- Cu2O(100) with 5.6 bridging OH per nm² (a model of copper's native oxide), carrying the product of O-H* + Mo(NMe2)4 → O-Mo(NMe2)3* + HNMe2, H2 adsorbed, 1.43 nm² surface unit cell: r2SCAN+rVV10 nearest-neighbor distance from the molecule's H to surface N 2.68 Å, sum of the Bader net atomic charges over the adsorbed molecule 0.00 e
- amorphous Si3N4 with 4.3 NH2 and 4.3 NH per nm², carrying the product of N-H* + Ru(EtCp)(NC4H4) → N-Ru(EtCp)* + pyrrole, H2 adsorbed, 1.16 nm² surface unit cell: r2SCAN+rVV10 (remark: one patch of a glass that a learned potential made; the precursor's own reaction is doubtful; the slab has a lower form) nearest-neighbor distance from the molecule's H to surface N 2.76 Å, sum of the Bader net atomic charges over the adsorbed molecule -0.01 e
- AlN(0001), with NH2 on three in four of the top Al atoms and NH3 on the rest, carrying the product of N-H* + Ru(EtCp)(NC4H4) → N-Ru(EtCp)* + pyrrole, H2 adsorbed, 1.00 nm² surface unit cell: r2SCAN+rVV10 (remark: the polar slab has an unscreened field; the precursor's own reaction is doubtful) nearest-neighbor distance from the molecule's H to surface N 2.81 Å, sum of the Bader net atomic charges over the adsorbed molecule 0.00 e